bare Mo(110) slab, Si atom (bonded to 2 F, and to 3 Mo of the surface) of intact adsorbed SiF2, adsorbate coverage of 0.89 per nm² by r2SCAN+rVV10 => shortest bond length Si-F 1.59 Å, longest bond length Si-F 1.68 Å, shortest bond length Si-Mo (to the surface) 2.45 Å, longest bond length Si-Mo (to the surface) 2.74 Å, height above the adsorbate-free surface's top heavy atom 2.0 Å